Simulation summary

delta-TiH2 [Fm-3m], (110) surface, 6.2 Å film; GGA-PBEsol; surface energy: 1.9 J/m2
Lu2Si4TaNbO16 [P-4m2]; r²SCAN (remark: doubtful: it includes the strain energy of another functional's geometry); formation energy: -3.3 eV/atom